Calculations on PdCs$_2$ClF$_3$ (Amm2) with r2SCAN yield an electron effective mass along c of 1.8 m_0 and an effective mass of electrons along the crystallographic b axis of 2.9 m_0.